Calculated properties

| formula | system | functional | remark | result |
|---|---|---|---|---|
| bare MgO(100) | one impact of a neutral 50 eV Ar atom, incident along the normal, aimed at a point 0.1 Å from the highest atom, which is O, on a line that passes 0.09 Å from O at the top and 0.10 Å from Mg 2.1 Å below the top, slab at 0 K | PBEsol molecular dynamics | not checked against measurements; one trajectory, not a mean | kinetic energy of the reflected argon atom 5.82 eV; ratio of outgoing to incoming kinetic energy for scattered argon 11.6 % |
| uncovered W(110) substrate | one impact of a neutral 50 eV Ar atom, incident at 30° from the normal, on a line that passes 0.55 Å from W at the top and 0.63 Å from W 2.1 Å below the top, slab at 0 K | r2SCAN molecular dynamics | one trajectory, not a mean | kinetic energy of the reflected argon atom 29.90 eV; ratio of outgoing to incoming kinetic energy for scattered argon 59.8 %; θf (scattered Ar, from normal) 48 deg; angle between the incident and final velocities of the scattered Ar 112 deg |
| rearranged amorphous Si3N4 with NH2 and NH groups | one impact of a neutral 50 eV Ar atom, off-normal angle 55°, line of incidence missing H at 2.4 Å below the top by 1.34 Å and N at 3.0 Å below the top by 1.36 Å, substrate at 0 K | PBEsol molecular dynamics | not checked against measurements; one trajectory, not a mean; a learned potential made the glass | kinetic energy of the reflected argon atom 12.88 eV; ratio of outgoing to incoming kinetic energy for scattered argon 25.8 % |